DFT results

gaseous SiCl3(hfac)⁺, doublet, cation of: trichloro(hexafluoroacetylacetonato)silane by ωB97X-D3(BJ) => smallest Cl-Si-O angle 88 degrees, largest Cl-Si-O angle 161 degrees, O-Si-O angle 94 degrees